Simulation summary

## SiFN(CH<sub>3</sub>)<sub>2</sub>_ads → SiN(CH<sub>3</sub>)<sub>2</sub>_ads + F_ads on silicon-terminated NiSi<sub>2</sub>(111)
RPBE//rev-vdW-DF2 results
remark: not checked against measurements
ΔE of reaction with adsorbates at infinite separation: -0.18 eV